clean ruthenium (0001) surface, reaction Ru(acac)3 → C15H20O6Ru* + H* (by C-H scission; Ru(acac)3 = tris(acetylacetonato)ruthenium), A = 1.57 nm² per cell by optB88-vdW//r²SCAN+rVV10 (remark: r2SCAN+rVV10 missed its lab check on barriers) -> transition-state energy relative to the separated reactants -2.72 eV
amorphous HfO2 with 6.7 OH per nm², GaCl3 adsorbed, 1.19 nm² cell by HSE06-D3(BJ)//r²SCAN+rVV10 (remark: not checked against measurements; includes a surface proton's move; one patch of a glass that a learned potential made) -> E_ads of the molecule (negative = bound) -2.53 eV
clean TiN(100), Mo(CO)6 adsorbed on a full inhibitor layer of butylphosphonic acid (bound by BuPO3H2 → PC4H10O3* + ½ H2; 5.6 per nm²), A = 1.78 nm² per cell by r²SCAN+rVV10 -> d(O_mol···H_inh), shortest 2.53 Å, height of the precursor's Mo relative to the undisturbed layer's topmost non-H atom 3.9 Å, Bader net charge of the adsorbate -0.02 e
amorphous SiO2 carrying chemisorbed O-Mo(PhEt)(PhEt·H)* (from Mo(PhEt)2 + O-H*, H added to one PhEt), 4.1 OH per nm², reaction Mo(PhEt)(PhEt·H)* + H2 → Mo(PhEt·H)(H2)* + PhEt (with the co-reactant's H-H bond parted), 1.45 nm² supercell, gas pressure 10 Pa by transition-state theory on HSE06-D3(BJ)//r²SCAN+rVV10 (remark: not checked against measurements; a lower path may exist; one patch of a glass that a learned potential made; the precursor's own reaction is doubtful; the slab has a lower form) -> log10(k/s⁻¹) from the adsorbed state at 250 °C 1.1
bare W(110), reaction [C8H17S]* + MoCl5 → Cl* + [C8H17S]MoCl4 at a full inhibitor layer of 1-octanethiol (bound by OctSH → C8H17S* + ½ H2; 6.1 per nm²), 1.48 nm² cell, gas at 10 Pa by transition-state theory on r²SCAN+rVV10 (remark: not checked against measurements; a higher saddle may lie on the way; from a constrained structure, not a true saddle; other bonds change too; the top may be a constrained point on the way into the layer; with estimated vibrations) -> log10(k_rev/s⁻¹) at 400 °C 4.0